First-principles data

Q: What does PBEsol give for BaAg$_4$Cd in Cmmm, no. 65?
A: The cell volume per atom is 22.4 A^3/atom.